Within r²SCAN, In at the coincidence interface of Rh(111) with O-terminated α-quartz SiO2(0001) (substituting for Rh 1.0 Å from the interface plane, one solute atom per 0.81 nm², matched at 13:4 surface cells, rotated by 13.9°, SiO2 strained by -1.5% and -1.5%) (remark: not checked against measurements; an idealized interface, with no sites tried inside the SiO2) is found to have a segregation energy relative to a substitutional site in bulk Rh (negative = favorable segregation) of -0.81 eV.
Within r²SCAN, Ge at the coincidence interface of Rh(111) with β-Si3N4(0001) (substituting on the most compressed Rh site, one solute atom per 1.56 nm², matched at 25:3 surface cells, rotated by 30°, Si3N4 strained by 2% and 2%) (remark: not checked against measurements; an idealized interface, with no sites tried inside the Si3N4) is found to have a segregation energy relative to a substitutional site in bulk Rh (negative = favorable segregation) of 0.29 eV.
Within r²SCAN, Mo impurity at the Σ9 (221)[1-10] symmetric tilt grain boundary in face-centered cubic Rh (Rh substitutional site, 1.7 Å off the boundary plane, 1 solute/0.87 nm²) (remark: this method missed its lab check) is found to have a segregation energy relative to a substitutional site in bulk Rh (negative = favorable segregation) of 0.17 eV.